DFT results

At the r2SCAN+rVV10 level, CaCl4Cs2 (I4/mmm) shows a magnetic moment of 0.00 μB per atom.